Computed values

r2SCAN+rVV10 shifted to the HSE06 gap run on orthorhombic AlScBa2S5 (space group #36) finished: energy at which direct absorption first reaches 1 per micrometre = 3.45 eV, theoretical energy difference ΔE (absorption onset minus band gap) = 0.55 eV, energy at which direct absorption first reaches 10 per micrometre = 4.06 eV, direct contribution to the absorption coefficient at 589 nm = 0.00 per μm, maximum theoretical PV efficiency for a 0.5-micrometer-thick absorber (direct absorption only) = 1.9 %
r²SCAN run on orthorhombic Pd5Sc6Si (space group #65) finished: real part ε_1 of the complex permittivity for 633 nm light = -4.3, ε_2 at 633 nm = 7.6
r²SCAN run on orthorhombic PdY (space group #62) finished: average Bader charge of Y = 1.64 e, average Bader charge of Pd = -1.64 e
r2SCAN+U run on triclinic CaFe2Se4O12 (space group #1) finished: average Bader volume per Ca atom = 13.2 Å3, average Bader volume per Fe atom = 7.6 Å3, average Bader volume per Se atom = 14.5 Å3, average Bader volume per O atom = 14.5 Å3